crystal	symmetry	system	functional	remark	result
WMoSe4	P-6m2, hexagonal	neutral vacant W site, supercell size: 24 atoms	PBE	doubtful: the moment doesn't fit the electron count, so bands are partly filled on this k-mesh	calculated gap between filled and empty levels 0.000 eV
calcite LuBO3	R-3c, rhombohedral	Ge replacing B, sublattice concentration 1/6	PBE0@PBE	-	calculated gap between filled and empty levels 2.376 eV; net spin moment of the cell 1 μB; largest spin moment on one atom 0.221 μB